Computed values

We ran LAK on r2SCAN geometries on an O atom (neighbours Ga at 1.85 Å (which has 3 O), Zn at 1.90 Å (4 O), In at 2.05 Å (5 O); 3.2 Å from the defect) at an O vacancy holding one H (charge 0; as H on metal; the missing O was bonded to 2 Ga and 1 Zn; nearest metals Zn at 1.7 Å, Ga at 1.9 Å, Ga at 1.9 Å, Ga at 3.1 Å and Zn at 3.3 Å) in amorphous phase of In-Ga-Zn-O with 1:2:1 cation stoichiometry (remark: a learned potential made the glass; it may ionize in a larger cell; this form is never the stable one in HSE06) and found that its s contribution to the local spin moment in the PAW sphere is 0.010 electrons and its p-projected spin density integrated over the atomic PAW sphere is 0.056 electrons. When an O atom (neighbours Ga at 1.82 Å (which has 4 O), In at 2.10 Å (6 O), In at 2.17 Å (3 O); 2.78 Å from the defect) at an O vacancy with one H 3.0 Å away (charge 0; as H on metal; the missing O was bonded to 2 Ga and 1 Zn; the metals nearest to the vacant site are Zn at 2.1 Å, In at 2.1 Å, In at 2.5 Å, Ga at 3.2 Å and Ga at 3.6 Å) in amorphous phase of In-Ga-Zn-O with 2:3:1 cation stoichiometry is calculated with HSE06 on r2SCAN geometries (remark: a learned potential made the glass; this form is never the stable one in HSE06), the s contribution to the local spin moment in the PAW sphere is 0.008 electrons and the p-projected spin density integrated over the atomic PAW sphere is 0.050 electrons. We ran LAK on r2SCAN geometries on an In atom (neighbours O at 2.02, 2.09, 2.12, 2.19 and 2.21 Å; nearest metal In at 3.17 Å; 4.44 Å from the defect) at an O vacancy holding one H (charge 0; as H on metal; the missing O was bonded to 1 In and 2 Zn; nearest metals Zn at 1.6 Å, Zn at 2.0 Å, In at 2.1 Å, Zn at 3.8 Å and In at 4.0 Å) in amorphous InGaZnO4 of low density (5.24 g/cm³) (remark: a learned potential made the glass; it may ionize in a larger cell; this form is never the stable one in HSE06) and found that its s contribution to the local spin moment in the PAW sphere is 0.004 electrons, its p-projected spin density integrated over the atomic PAW sphere is -0.001 electrons and its d spin density integrated over the atom's PAW sphere is 0.000 electrons. When a Zn atom (neighbours O at 1.87, 1.95, 1.97 and 2.04 Å; nearest metal Ga at 2.95 Å; 4.42 Å from the defect) at an O vacancy holding one H (charge 0; as H on metal; the missing O was bonded to 3 Ga; nearest metals Ga at 1.7 Å, Ga at 2.0 Å, Ga at 2.0 Å, Zn at 3.5 Å and Ga at 3.5 Å) in amorphous gallium-zinc oxide (2:1 Ga:Zn) is calculated with LAK on r2SCAN geometries (remark: a learned potential made the glass; this form is never the stable one in HSE06), the s contribution to the local spin moment in the PAW sphere is 0.004 electrons, the p-projected spin density integrated over the atomic PAW sphere is 0.003 electrons and the d spin density integrated over the atom's PAW sphere is 0.001 electrons. When a Zn atom (neighbours O at 1.85, 1.86 and 1.94 Å; H at 1.75 Å; nearest metal In at 3.08 Å; 1.75 Å from the defect) at interstitial H (charge 0; as H on metal; nearest metals Zn at 1.8 Å, In at 2.2 Å, In at 2.8 Å, In at 3.0 Å and Zn at 3.1 Å) in amorphous indium-zinc oxide (5:1 In:Zn) is calculated with LAK on r2SCAN geometries (remark: a learned potential made the glass; the structure isn't a minimum in HSE06; this form is never the stable one in HSE06), the s contribution to the local spin moment in the PAW sphere is -0.014 electrons, the p-projected spin density integrated over the atomic PAW sphere is 0.004 electrons and the d spin density integrated over the atom's PAW sphere is 0.082 electrons. When an O atom (neighbours Ga at 1.85 Å (which has 3 O), Zn at 1.97 Å (4 O), Zn at 2.02 Å (4 O), Zn at 2.26 Å (5 O); 2.92 Å from the defect) at an O vacancy with one H 3.4 Å away (charge 0; as H on metal; the missing O was bonded to 1 Ga and 3 Zn; the metals nearest to the vacant site are Ga at 1.6 Å, Zn at 1.9 Å, Zn at 2.4 Å, Zn at 2.5 Å and Zn at 3.3 Å) in amorphous gallium-zinc oxide (1:5 Ga:Zn) is calculated with LAK on r2SCAN geometries (remark: a learned potential made the glass; the structure isn't a minimum in HSE06; this form is never the stable one in HSE06), the s contribution to the local spin moment in the PAW sphere is 0.004 electrons and the p-projected spin density integrated over the atomic PAW sphere is 0.076 electrons. We ran HSE06 on r2SCAN geometries on a Ga atom (neighbours O at 1.83, 1.85, 1.86 and 1.88 Å; nearest metal Ga at 3.02 Å; 4.72 Å from the defect) at an O vacancy holding one H (charge 0; as H on metal; the missing O was bonded to 2 Ga and 2 Zn; nearest metals Zn at 1.8 Å, Ga at 2.1 Å, Zn at 2.6 Å, Ga at 2.8 Å and Zn at 3.1 Å) in amorphous Ga-Zn oxide (Ga:Zn = 1:1) (remark: a learned potential made the glass; it may ionize in a larger cell; this form is never the stable one in HSE06) and found that its s contribution to the local spin moment in the PAW sphere is 0.005 electrons, its p-projected spin density integrated over the atomic PAW sphere is 0.001 electrons and its d spin density integrated over the atom's PAW sphere is 0.001 electrons. We ran LAK on r2SCAN geometries on an O atom (neighbours Ga at 1.95 Å (which has 5 O), Ga at 2.11 Å (4 O), In at 2.18 Å (4 O), In at 2.32 Å (6 O); 2.69 Å from the defect) at an O vacancy with one H 3.1 Å away (charge 0; as H on metal; the missing O was bonded to 1 In and 2 Ga; the metals nearest to the vacant site are Ga at 1.9 Å, Ga at 2.2 Å, In at 2.2 Å, Ga at 2.6 Å and Ga at 3.5 Å) in amorphous indium-gallium oxide (1:1 In:Ga) (remark: a learned potential made the glass; it may ionize in a larger cell; this form is never the stable one in HSE06) and found that its s contribution to the local spin moment in the PAW sphere is 0.013 electrons and its p-projected spin density integrated over the atomic PAW sphere is 0.088 electrons.